Simulation summary

amorphous gallium zinc oxide with an atomic Ga:Zn ratio of 1:2, Zn atom (bonded to 3 O and 1 H; to 4 O without the defect; 1.71 Å from the defect) at an O vacancy holding one H (charge +1; as H on metal; the missing O was bonded to 4 Zn; nearest metals Zn at 1.7 Å, Zn at 1.9 Å, Zn at 2.1 Å, Zn at 2.4 Å and Zn at 3.4 Å) | r2SCAN meta-GGA (remark: such values missed their lab check; a learned potential made the glass) | nuclear quadrupole coupling constant C_Q of ⁶⁷Zn 18.7 MHz | asymmetry parameter of the nuclear quadrupole interaction 0.46
amorphous gallium zinc oxide with an atomic Ga:Zn ratio of 2:1, Zn atom (bonded to 4 O; 2.42 Å from the defect) at interstitial H (charge +1; as a hydroxyl; nearest metals Zn at 2.4 Å, Ga at 2.5 Å, Ga at 2.8 Å, Ga at 2.8 Å and Ga at 2.9 Å) | LAK on r²SCAN geometries (remark: such values missed their lab check; a learned potential made the glass; includes a lasting rearrangement of the glass) | nuclear quadrupole coupling constant C_Q of ⁶⁷Zn -25.7 MHz
amorphous In-Ga-Zn-O (In:Ga:Zn = 3:1:2), Zn atom (neighbours O at 1.91, 1.95 and 2.07 Å; H at 1.65 Å; nearest metal Zn at 2.72 Å; 1.65 Å from the defect) at an O vacancy with one H 2.8 Å away (charge -1; as H on metal; the missing O was bonded to 2 In, 1 Ga and 1 Zn; the metals nearest to the vacant site are In at 1.5 Å, In at 2.1 Å, Zn at 2.2 Å, Ga at 2.2 Å and Ga at 3.4 Å) | HSE06 on r²SCAN geometries (remark: such values missed their lab check; a learned potential made the glass; metals trap two of the electrons, and in HSE06 such forms are almost never as stable as charge +1) | nuclear quadrupole coupling constant C_Q of ⁶⁷Zn 27.8 MHz | asymmetry parameter of the nuclear quadrupole interaction 0.27
amorphous indium zinc oxide with an atomic In:Zn ratio of 1:2, Zn atom (bonded to 4 O at 1.94 to 2.05 Å) (the higher in coupling of 2 such), defect-free, quenched sample 5 | r²SCAN with semicore states (remark: such values missed their lab check; a learned potential made the glass) | nuclear quadrupole coupling constant C_Q of ⁶⁷Zn -12.5 MHz
amorphous In-Ga-Zn oxide (In:Ga:Zn = 2:1:3), Zn atom (bonded to 4 O; 2.39 Å from the defect) at interstitial H (charge +1; as a hydroxyl; nearest metals Zn at 2.4 Å, Zn at 2.4 Å, In at 2.5 Å, In at 2.6 Å and In at 2.7 Å) | r2SCAN meta-GGA (remark: such values missed their lab check; a learned potential made the glass) | nuclear quadrupole coupling constant C_Q of ⁶⁷Zn 17.5 MHz | asymmetry parameter of the nuclear quadrupole interaction 0.47
amorphous gallium zinc oxide with an atomic Ga:Zn ratio of 1:1, Zn atom (bonded to 4 O; 2.52 Å from the defect) at interstitial H (charge -1; as a hydroxyl; nearest metals Zn at 2.2 Å, Zn at 2.3 Å, Zn at 2.4 Å, Zn at 2.5 Å and Zn at 2.8 Å) | LAK on r²SCAN geometries (remark: such values missed their lab check; a learned potential made the glass; metals trap two of the electrons; includes a lasting rearrangement of the glass; the sign means little, as η is near 1) | nuclear quadrupole coupling constant C_Q of ⁶⁷Zn -14.0 MHz
amorphous indium zinc oxide with an atomic In:Zn ratio of 1:5, Zn atom (neighbours O at 1.94, 1.96, 1.96 and 2.11 Å; nearest metal Zn at 2.72 Å; 2.5 Å from the defect) at an O vacancy (charge +2; the missing O was bonded to 4 Zn; nearest metals Zn at 2.1 Å, Zn at 2.4 Å, Zn at 2.5 Å, Zn at 3.1 Å and Zn at 3.2 Å) | HSE06 on r²SCAN geometries (remark: such values missed their lab check; a learned potential made the glass; includes a lasting rearrangement of the glass) | nuclear quadrupole coupling constant C_Q of ⁶⁷Zn 21.1 MHz | asymmetry parameter of the nuclear quadrupole interaction 0.56
amorphous indium zinc oxide with an atomic In:Zn ratio of 1:1, Zn atom (bonded to 5 O at 1.99 to 2.36 Å), defect-free, quenched sample 5 | r²SCAN with semicore states (remark: such values missed their lab check; a learned potential made the glass) | nuclear quadrupole coupling constant C_Q of ⁶⁷Zn 21.2 MHz
amorphous In-Zn oxide (In:Zn = 1:3), Zn atom (bonded to 5 O; to 4 O without the defect; 3.92 Å from the defect) at an O vacancy with one H 2.4 Å away (charge -1; as H on metal; the missing O was bonded to 1 In and 3 Zn; the metals nearest to the vacant site are In at 1.7 Å, Zn at 1.8 Å, Zn at 2.0 Å, Zn at 2.3 Å and In at 3.3 Å) | LAK on r²SCAN geometries (remark: such values missed their lab check; a learned potential made the glass; it may ionize in a larger cell; metals trap two of the electrons, and in HSE06 such forms are almost never as stable as charge +1) | nuclear quadrupole coupling constant C_Q of ⁶⁷Zn -21.6 MHz
amorphous In-Ga-Zn-O (In:Ga:Zn = 5:1:6), Zn atom (bonded to 4 O at 1.91 to 1.98 Å), defect-free, quenched sample 6 | LAK on r²SCAN geometries (remark: such values missed their lab check; a learned potential made the glass) | nuclear quadrupole coupling constant C_Q of ⁶⁷Zn -8.1 MHz
amorphous Ga-Zn oxide (Ga:Zn = 5:1), Zn atom (bonded to 5 O at 1.95 to 2.33 Å), defect-free, quenched sample 4 | LAK on r²SCAN geometries (remark: such values missed their lab check; a learned potential made the glass; the sign means little, as η is near 1) | nuclear quadrupole coupling constant C_Q of ⁶⁷Zn -13.3 MHz
amorphous In-Ga-Zn-O (In:Ga:Zn = 1:1:2), Zn atom (bonded to 4 O; 3.33 Å from the defect) at an O vacancy (charge +2; the missing O was bonded to 1 In, 1 Ga and 1 Zn; nearest metals In at 2.2 Å, Ga at 2.3 Å, Zn at 2.4 Å, Zn at 3.2 Å and Zn at 3.3 Å) | HSE06 on r²SCAN geometries (remark: such values missed their lab check; a learned potential made the glass) | nuclear quadrupole coupling constant C_Q of ⁶⁷Zn -13.3 MHz